First-principles data

NiFe15 (space group Pm-3m), neutral vacancy on the Fe sublattice (site 1 of 4), 32-atom cell by r2SCAN → density of states within about 0.4 eV of the Fermi energy 0.660 states/eV per atom, electron spin polarization in an energy window around EF -59.13 %, highest spin moment of any atom 2.953 μB
Ni4IrCa2Sb3 (space group C222), As incorporated on the Sb sublattice (4-fold site), 1 in 9 by LDA → density of states within about 0.4 eV of the Fermi energy 0.850 states/eV per atom
MAX-phase GaV2C, Ge incorporated on the Ga sublattice, 1 in 8 by GAM → density of states within about 0.4 eV of the Fermi energy 0.567 states/eV per atom
Al4NiRu3 (space group Pmmm), Co incorporated on the Ni sublattice, 16.7% Co by PBEsol → density of states within about 0.4 eV of the Fermi energy 0.581 states/eV per atom
MgSc6Ir5 (space group C2/m), Pt substituting for Ir (site 1 of 3), 1 in 10 by r2SCAN+rVV10 → density of states within about 0.4 eV of the Fermi energy 0.326 states/eV per atom
Ti5C3P2 (space group R-3m), O incorporated on the C sublattice (site 1 of 2), 1 in 12 by PBEsol → density of states within about 0.4 eV of the Fermi energy 0.421 states/eV per atom
GaPt6Y (space group P4/mmm) by r2SCAN+SOC → density of states within about 0.4 eV of the Fermi energy 0.589 states/eV per atom
PdIr3Ca2Ge4 (space group P-4m2) by HSE06 → density of states within about 0.4 eV of the Fermi energy 0.434 states/eV per atom
Ni3Co3Fe (space group P6_3/m) by PBEsol → density of states within about 0.4 eV of the Fermi energy 0.798 states/eV per atom, electron spin polarization in an energy window around EF -46.51 %, highest spin moment of any atom 2.643 μB
Cr3Mo5N8 (space group P3m1), S incorporated on the N sublattice (site 7 of 8), 12.5% S by LDA → density of states within about 0.4 eV of the Fermi energy 0.617 states/eV per atom
Hf5C3Sn2 (space group P-1), neutral vacancy on the C sublattice (site 1 of 2), 30-atom cell by PBEsol → density of states within about 0.4 eV of the Fermi energy 0.361 states/eV per atom
Co4Hf3Si4 (space group Immm), neutral vacancy on the Hf sublattice (6-fold site), 33-atom cell by optPBE-vdW → density of states within about 0.4 eV of the Fermi energy 0.691 states/eV per atom
Sn2GeSi (space group Pm), Sb incorporated on the Sn sublattice (site 4 of 6), 1 in 12 by PBEsol → density of states within about 0.4 eV of the Fermi energy 0.189 states/eV per atom
NiCu3RuCoW2 (space group C2/m) by r2SCAN → density of states within about 0.4 eV of the Fermi energy 0.801 states/eV per atom, electron spin polarization in an energy window around EF 9.48 %, G_Hill 72.74 GPa, VRH Young's modulus 197.6 GPa, highest spin moment of any atom 1.731 μB, Voigt-Reuss-Hill Poisson ratio ν_VRH 0.358
Pd4YP2 (space group P4_2/mnm), neutral interstitial Y, 28-atom cell by optB88-vdW → density of states within about 0.4 eV of the Fermi energy 0.417 states/eV per atom
Sn3Cu4Au (space group Pmm2) by r2SCAN+SOC → density of states within about 0.4 eV of the Fermi energy 0.395 states/eV per atom
Rh3La2Ge (space group R-3m) by N12 → density of states within about 0.4 eV of the Fermi energy 0.547 states/eV per atom
Ru2BaBP (space group I4mm), neutral Ru-on-P antisite, 25-atom cell by r2SCAN → density of states within about 0.4 eV of the Fermi energy 0.550 states/eV per atom
ZnAgRhY3Mg3 (space group P-6) by r2SCAN → density of states within about 0.4 eV of the Fermi energy 0.682 states/eV per atom
Ga2LaSr (space group P-1) by HSE06 → density of states within about 0.4 eV of the Fermi energy 0.561 states/eV per atom
Cu3Au-type Ir3V, Zr incorporated on the vanadium sublattice, 25% Zr by HSEsol → density of states within about 0.4 eV of the Fermi energy 0.335 states/eV per atom
MnFeAl4 (space group P4/mmm), Ni substituting for Mn, 1 in 4 by PBEsol → density of states within about 0.4 eV of the Fermi energy 0.486 states/eV per atom, electron spin polarization in an energy window around EF -23.33 %, net spin magnetization integrated over the cell 2.428 μB, highest spin moment of any atom 1.061 μB
In2AuLa6 (space group P-62m) by N12 → density of states within about 0.4 eV of the Fermi energy 1.497 states/eV per atom
TaTi6SiC4 (space group P-6m2), Sc incorporated on the Ta sublattice, 1 in 4 by MS-B86bl → density of states within about 0.4 eV of the Fermi energy 0.434 states/eV per atom
Pd2GeSi (space group P4mm) by HSE06 → density of states within about 0.4 eV of the Fermi energy 0.223 states/eV per atom
ScZn2Ge (space group P4/mmm), neutral H interstitial, 32-atom cell by LDA → density of states within about 0.4 eV of the Fermi energy 0.307 states/eV per atom
ZrHf2S4Te2 (space group P-3m1) by r2SCAN+D3(BJ) → density of states within about 0.4 eV of the Fermi energy 0.211 states/eV per atom
Al2GaNiRh2Ti3 (space group Amm2), Nb incorporated on the Ti sublattice (site 1 of 2), 16.7% Nb by TM → density of states within about 0.4 eV of the Fermi energy 0.548 states/eV per atom
Ga2CuSc (space group Cmcm), Ag incorporated on the Cu sublattice, 1 in 8 by HSE06 → density of states within about 0.4 eV of the Fermi energy 0.309 states/eV per atom
Sc2HfN2 (space group R-3m), neutral Sc vacancy, 35-atom cell by optB88-vdW → density of states within about 0.4 eV of the Fermi energy 0.550 states/eV per atom
Ni2VTe3 (space group P2_1/m) by r2SCAN → density of states within about 0.4 eV of the Fermi energy 0.594 states/eV per atom
FeCr3Nb2 (space group R-3m), W incorporated on the Nb sublattice, 1 in 8 by HSE06 → density of states within about 0.4 eV of the Fermi energy 0.409 states/eV per atom, electron spin polarization in an energy window around EF 14.93 %, net spin magnetization integrated over the cell 17.18 μB, highest spin moment of any atom 3.090 μB